Computed values

cubic Ca1 O4 Y2 (Fd3̄m) by MS0 -> calculated band gap 4.77 eV
monoclinic As3 Bi1 Hg2 Sn2 (C2) by PET-OMAD-S (machine-learned potential) -> cell volume per atom 29.4 Å³/atom
rhombohedral In1 N2 Sc1 (R3m), [0001] axis strained by +1.5%, remaining dimensions unchanged by evGW@r2SCAN -> calculated direct gap E_g,dir 2.303 eV
rhombohedral As2 Se3 (R3̄m), ε_biax = +2.4% in the (0001) plane by rev-vdW-DF2 -> calculated band gap 0.00 eV; vs expt.: unstrained As2 Se3 (phase not stated): optical gap = 1.78 eV (single crystal, 298 K, photon energy where absorption coefficient is 100 cm-1)